First-principles data

- Zr3TiN4 (Pm-3m): DFT-PBE (remark: doubtful) heat of formation -1.70 eV atom⁻¹